DFT results

| Compound | Case | Method | Remark | CQ(⁷⁵As) [MHz] | Asymmetry of the EFG tensor |
|---|---|---|---|---|---|
| GaAs (gallium arsenide) | vacant As site, charge 0, spin 1/2, about Cs symmetry, nucleus: As with 4 Ga at 2.44 to 2.48 Å, 2.48 Å from the atom with the most spin, mean of 2 alike | HSE | this charge is never the stable one; the sign means little, as η is near 1 | 21.3 | 0.90 |